Calculated properties

At the rev-vdW-DF2 level, HCl adsorbed on Si-terminated NbSi2(10-12) precovered with 5.2 Cl per nm² (1.53 nm² cell) (remark: this method missed its lab check on clean surfaces) shows an adsorption energy E_ads (negative = bound) of -0.34 eV and a change in adsorbate binding energy from the clean surface (positive = weakened, negative = strengthened) of -0.10 eV.
According to optB88-vdW//rev-vdW-DF2, Ru(Me-amd)2(CO)2 adsorbed on Ru(10-15) precovered with 5.9 O per nm² (1.69 nm² cell, Me-amd: N,N'-dimethylacetamidinate) (remark: the same calculation in rev-vdW-DF2 missed its lab check on clean surfaces; the layer rearranges into a higher form than its reference, and a lower one may exist; the search may have missed a lower arrangement of the layer) has an adsorption energy E_ads (negative = bound) of -3.94 eV.
According to optB88-vdW//rev-vdW-DF2, CH2CHNH2 adsorbed on Co/Si-terminated CoSi2(110) (remark: the same calculation in rev-vdW-DF2 missed its lab check) has an adsorption energy E_ads (negative = bound) of -1.55 eV and an energy of formation from CH4(g), NH3(g) and H2(g) of 1.21 eV.
At the ωB97M-V//r2SCAN+rVV10 level, N2 on Ge(100)-(2×1) with each dimer atom capped by a single Cl (not dissociated, surface concentration 0.78E14 cm-2) (remark: not checked against measurements) shows an adsorption energy (negative if bound) of -0.10 eV.
According to r2SCAN+rVV10, Ti(OiPr)4 adsorbed on hydroxylated β-Ga2O3(010), with 5.8 terminal OH and 5.8 bridging OH per nm² (not dissociated, surface concentration 0.49E14 cm-2) (remark: not checked against measurements) has an adsorption energy (negative if bound) of -2.00 eV.
At the RPBE level, CO adsorbed on bare IrO2(110) (coverage 0.83 per nm², intact) (remark: the same calculation in r2SCAN+rVV10 missed its lab check; the thin slab distorts) shows an adsorption energy (negative if bound) of -1.98 eV.
At the r2SCAN+rVV10//rev-vdW-DF2 level, MoCl5 adsorbed on Mo(321) precovered with 5.4 Si per nm² (1.11 nm² cell) (remark: the same calculation in rev-vdW-DF2 missed its lab check on clean surfaces; an adsorbed state may be short-lived; it may split as it lands) shows an adsorption energy E_ads (negative = bound) of -4.53 eV.
At the rev-vdW-DF2 level, SiH4 adsorbed on Si-terminated tetragonal WSi2(112) precovered with 16.9 F per nm² (1.24 nm² cell) (remark: this method missed its lab check on clean surfaces; the surface itself rearranges; the layer has a lower arrangement that the search missed; may include a further rebuilding of the surface) shows an adsorption energy E_ads (negative = bound) of -0.22 eV and a change in adsorbate binding energy from the clean surface (positive = weakened, negative = strengthened) of 0.02 eV.
At the rev-vdW-DF2 level, Co(CO)4 adsorbed on (100)-oriented, Co/Si-terminated CoSi after prior adsorption of 12.8 H atoms per nm² (cell cross-section 1.17 nm^2) (remark: this method missed its lab check on clean surfaces; the layer rearranges into a higher form than its reference, and a lower one may exist; it may split as it lands) shows an adsorption energy E_ads (negative = bound) of -1.44 eV.
According to HSE06-D3//r2SCAN+rVV10, EtOH adsorbed on fluorinated anatase TiO2(001), with 4.7 terminal F per nm² (not dissociated, surface concentration 0.78E14 cm-2) (remark: not checked against measurements; the real surface's reconstruction is left out) has an adsorption energy (negative if bound) of -1.10 eV.
At the ωB97M-V//r2SCAN+rVV10 level, SF6 adsorbed at the hydroxylated (111) facet of bixbyite-structured Y2O3 bearing 3.1 bridging OH groups per nm² (not dissociated, surface concentration 0.52E14 cm-2) (remark: not checked against measurements; at best metastable, as a reacted form is lower in r2SCAN+rVV10) shows an adsorption energy (negative if bound) of -0.42 eV.
At the RPBE-D3//r2SCAN+rVV10 level, HCOOH on the bare GaN(10-10) surface (not dissociated, surface concentration 1.01E14 cm-2) (remark: not checked against measurements; at best metastable, as a reacted form is lower in r2SCAN+rVV10) shows an adsorption energy (negative if bound) of -1.34 eV.
At the r2SCAN+rVV10//rev-vdW-DF2 level, the C2H2 adsorbate on Ir(100) (remark: the same calculation in rev-vdW-DF2 missed its lab check) shows an adsorption energy E_ads (negative = bound) of -4.03 eV and a formation energy (reference species: CH4(g), H2(g)) of 0.88 eV.
At the HSE06-D3//r2SCAN+rVV10 level, SiH2I2 adsorbed at the hydroxylated (111) facet of bixbyite-structured In2O3 bearing 3.4 bridging OH groups per nm² (not dissociated, surface concentration 0.56E14 cm-2) (remark: not checked against measurements; at best metastable, as a reacted form is lower in r2SCAN+rVV10) shows an adsorption energy (negative if bound) of -1.70 eV.
At the r2SCAN+rVV10//rev-vdW-DF2 level, Si2H6 adsorbed on Ru/Si-terminated CsCl-type RuSi(110) precovered with 7.2 Cl per nm² (0.97 nm² cell) (remark: the same calculation in rev-vdW-DF2 missed its lab check on clean surfaces; the surface itself rearranges; the layer rearranges into a higher form than its reference, and a lower one may exist) shows an adsorption energy E_ads (negative = bound) of -1.86 eV.
At the rev-vdW-DF2 level, Al(C2H5)3 adsorbed on Al-terminated γ-TiAl(110) precovered with 8.8 CH3 per nm² (cell cross-section 1.37 nm^2) (remark: this method missed its lab check on clean surfaces; the surface itself rearranges; the layer has a lower arrangement that the search missed; the search may have missed a lower arrangement of the layer; may include a further rebuilding of the surface; the layer is metastable) shows an adsorption energy E_ads (negative = bound) of -0.86 eV.